Cu3Au-type PdCu3 / PBEsol (remark: doubtful) / mean Fermi velocity ⟨vF⟩: 6.159 10⁵ m/s
Ti2Rh in I4/mmm / AM05 / mean Fermi velocity ⟨vF⟩: 4.029 10⁵ m/s
Ca3Zn in P-6m2 / LDA (remark: doubtful) / mean Fermi velocity ⟨vF⟩: 2.177 10⁵ m/s
WAg2Cu in P4/mmm / r2SCAN (remark: doubtful) / mean Fermi velocity ⟨vF⟩: 4.477 10⁵ m/s
ZnPt in Pm-3m / r2SCAN (remark: doubtful) / mean Fermi velocity ⟨vF⟩: 5.767 10⁵ m/s
FeSi in Pm-3m / SCAN (remark: doubtful) / mean Fermi velocity ⟨vF⟩: 1.936 10⁵ m/s
Ni2AuAl in P4/mmm / r2SCAN / mean Fermi velocity ⟨vF⟩: 2.555 10⁵ m/s
HfNbC2 in R-3m, +3% biaxial strain in the (11-20) plane / LDA / mean Fermi velocity ⟨vF⟩: 6.144 10⁵ m/s / strain energy per atom: 39.39 meV atom⁻¹ / average in-plane normal stress (+ tensile, − compressive): 17.53 GPa
ScRhCu2 in P4/mmm / PBEsol (remark: doubtful) / mean Fermi velocity ⟨vF⟩: 4.714 10⁵ m/s
Cu3Cd in Pm-3m, on the lattice of Au3Cd / r²SCAN+rVV10+SOC (remark: doubtful) / mean Fermi velocity ⟨vF⟩: 10.70 10⁵ m/s
ordered HfIn0.5Ga0.5 in P4/mmm / LDA (remark: doubtful) / mean Fermi velocity ⟨vF⟩: 4.169 10⁵ m/s
CaLaNi in I4mm / LDA (VWN) (remark: doubtful) / mean Fermi velocity ⟨vF⟩: 2.639 10⁵ m/s
RuLiZn2 in P4/mmm / LDA (remark: doubtful) / mean Fermi velocity ⟨vF⟩: 5.158 10⁵ m/s
GeTe2 in P-3m1 / HSE06 (remark: doubtful) / mean Fermi velocity ⟨vF⟩: 9.832 10⁵ m/s
Ti3Te in Pm-3m / LDA (remark: doubtful) / mean Fermi velocity ⟨vF⟩: 2.670 10⁵ m/s
Ag2In in Immm / LDA (remark: doubtful) / mean Fermi velocity ⟨vF⟩: 12.08 10⁵ m/s